Formula & System & Functional & Remark & Result \\
\hline
alpha-alumina & substitutional carbon on the oxygen site next to an oxygen vacancy, charge -1, C1 symmetry, local vibrational mode: the 2nd highest of 2 & RPBE at r2SCAN's lattice & its lab check passed, but had no case like this; may lie within the host's longitudinal optical band & mode frequency (harmonic) 904 1/cm \\
AlCl3/CoAl(110) adsorption system (Al/Co-terminated, 3.3 CH2CHCH2/nm² preadsorbed) & 0.91 nm² surface supercell & rev-vdW-DF2 & - & q_ads (Bader) -0.19 e; work-function difference between the surface with and without the adsorbate 1.10 eV; ω_max of the adsorbate (harmonic) 431 1/cm \\